With optB88-vdW, we obtain for graphite (carbon) in P63/mmc, hexagonal a change in relaxed volume from rev-vdW-DF2's of 0.6 %.